Calculated properties

Compound & Case & Theory & Remark & Result \\
\hline
a-SiO$_{2}$ with OH coverage of 4.1 nm⁻² & C atom (in a molecule with no bond to the surface; bonded to H, 2 C and Hf; one of 8 alike) of intact adsorbed Hf(MeCp)2Me(OMe), θ = 0.69 nm⁻² & r²SCAN ΔSCF on r²SCAN+rVV10 geometries & not checked against measurements; one small patch, and a learned potential made the glass; the surface is metastable, as it has a lower form & core-level C 1s binding-energy shift (relative to C bonded to H, 2 C and Hf in gaseous Hf(MeCp)2Me(OMe), a mean over 8 such atoms) 0.21 eV; initial-state part of the C 1s shift (relative to C bonded to H, 2 C and Hf in gaseous Hf(MeCp)2Me(OMe), a mean over 8 such atoms) 0.85 eV; final-state (screening) part of the C 1s shift (relative to C bonded to H, 2 C and Hf in gaseous Hf(MeCp)2Me(OMe), a mean over 8 such atoms) -0.64 eV \\
pristine Mo(110) & C atom (bonded to H, 2 C and Ru; one of 4 alike) of intact adsorbed Ru(EtCp)2, θ = 0.89 nm⁻² & RPBE ΔSCF on r²SCAN+rVV10 geometries & not checked against measurements; partly dissociated, with a bond stretched by over 18%; a charge-transfer final state, so the main line may lie higher & core-level C 1s binding-energy shift (relative to C bonded to H, 2 C and Ru in gaseous Ru(EtCp)2, a mean over 4 such atoms, after adding the adsorbate-free surface's work function) -0.66 eV \\
bare, unpassivated (101) surface of the anatase polymorph of TiO$_{2}$ & C atom (bonded to O and 2 C, and to O of the surface) of intact adsorbed hexafluoroacetylacetone (enol), θ = 0.86 nm⁻² & r²SCAN ΔSCF on r²SCAN+rVV10 geometries & not checked against measurements; at best metastable, as a reacted form is lower & XPS chemical shift of C 1s referenced to C bound to O and 2 C in gaseous Hhfac, with bond lengths to heavy atoms of 1.31, 1.36 and 1.52 Å -0.35 eV; initial-state part of the C 1s shift (relative to C bonded to O and 2 C in gaseous Hhfac, 1.31, 1.36 and 1.52 Å from its heavy neighbours) 0.75 eV; final-state (screening) part of the C 1s shift (relative to C bonded to O and 2 C in gaseous Hhfac, 1.31, 1.36 and 1.52 Å from its heavy neighbours) -1.10 eV \\
bare hexagonal La2O3(0001) & C atom (bonded to 3 H and N; one of 8 alike) of intact adsorbed Hf(NMe2)4, coverage 0.83 per nm² & PBEsol ΔSCF on r²SCAN+rVV10 geometries & not checked against measurements; a little less sure, as it converged slowly & C 1s core-level shift (CLS) vs. C bonded to 3 H and N in gas-phase TDMAH, averaged over 8 such atoms -0.89 eV \\
ZrO$_{2}$($\bar{1}$11) (monoclinic, hydroxylated, bridging OH at 4.5 nm⁻²) & C atom (bonded to 3 H and C; one of 2 alike) of intact adsorbed Ru(EtCp)2, θ = 0.75 nm⁻² & PBEsol ΔSCF on r²SCAN+rVV10 geometries & not checked against measurements & core-level C 1s binding-energy shift (relative to C bonded to 3 H and C in gaseous Ru(EtCp)2) -0.45 eV \\
pristine Cu(110) & C atom (in CO; bonded to O, and to Cu of the surface) of the adsorbed product of the step CoCp(CO)2 → Co(C5H5)(CO)* + CO*, θ = 0.93 nm⁻² & RPBE ΔSCF on r²SCAN+rVV10 geometries & not checked against measurements; the product may have lower forms & vacuum-referenced C 1s binding-energy shift ΔE$_{b}$ (adsorbate-free work function φ added) from C attached to O and Co in gaseous (η⁵-C₅H₅)Co(CO)₂ -2.34 eV \\
4H-silicon carbide & complex of a silicon antisite on the carbon site and a chlorine atom occupying a carbon lattice site, 4H polytype, charge +1, on the C site with 4 Si at 1.88 to 1.90 Å and the C site with 4 Si at 1.89 Å, atom: C with 4 Si at 1.82 to 1.91 Å, 3.1 Å from the defect & r²SCAN ΔSCF & such values missed their lab check & C 1s core-level shift relative to the same site in the perfect crystal 0.75 eV; C 1s BE shift referenced to the mean over C sites in the pristine host 0.73 eV; initial-state contribution to the C 1s core-level shift relative to the same site in the perfect crystal 0.80 eV; final-state contribution to the C 1s core-level shift relative to the same site in the perfect crystal -0.05 eV \\
pristine Ir(111) & C atom (bonded to 3 H and C; C-C 1.51 Å; one of 2 alike) of intact adsorbed Ir(acac)3, θ = 0.63 nm⁻² & PBEsol ΔSCF on r²SCAN+rVV10 geometries & not checked against measurements & core-level C 1s binding-energy shift (relative to C bonded to 3 H and C in gaseous Ir(acac)3, after adding the adsorbate-free surface's work function) -0.61 eV \\
surface-hydroxylated (0001) α-Al$_{2}$O$_{3}$ (areal density of bridging OH = 15.3 nm⁻²) & C atom (in C4H10O2Si; bonded to 3 H and C; one of 2 alike) of the adsorbed product of the step O-H* + O-Si(OEt)3* → (O)2Si(OEt)2* + EtOH (earlier: Si(OEt)4 binds at O-H and loses OEt as EtOH), θ = 0.73 nm⁻² & PBEsol ΔSCF on r²SCAN+rVV10 geometries & not checked against measurements; the product may have lower forms & core-level C 1s binding-energy shift relative to C bonded to 3 H and C in gaseous Si(OEt)4 -1.03 eV \\
SiO$_{2}$ layer on the 4H-SiC(11$\bar{2}$0) surface & C atom (bonded to 3 Si at 1.84 to 1.85 Å; 2.3 Å from the defect's centre; 2.2 Å into the 4H-SiC from the interface) at a Si vacancy with added 2 H (charge -1; spin moment 1 μB; 2.1 Å into the 4H-SiC from the interface) in a stack & PBEsol ΔSCF on HSE06 geometries & atoms' shifts narrowly missed their lab check; one small model of the interface; the mean of any spin-split line; includes a move of the unpaired electrons, which photoemission may not show & C 1s CLS vs. the same atom with the defect absent -1.62 eV \\
bare (100)-oriented silicon surface with asymmetric dimers in a primitive (2×2) pattern & C atom (bonded to 2 H, N and C; C-N 1.49 Å, C-C 1.52 Å; one of 2 alike) of intact adsorbed Zr(NEtMe)4, θ = 0.42 nm⁻² & HSE06 ΔSCF on r²SCAN+rVV10 geometries & not checked against measurements; partly dissociated, with a bond stretched by over 18% & C 1s core-electron binding-energy shift referenced to the C with 2 H, N and C neighbours in gas-phase TEMAZr 0.08 eV \\
pristine Ta(110) & C atom (bonded to H and 2 O, and to Ta of the surface) of intact adsorbed HCOOH, θ = 0.81 nm⁻² & RPBE ΔSCF on r²SCAN+rVV10 geometries & not checked against measurements & work-function-corrected C 1s binding-energy shift (φ of the adsorbate-free surface added) relative to C coordinated by H and 2 O in the free HCOOH molecule -3.84 eV \\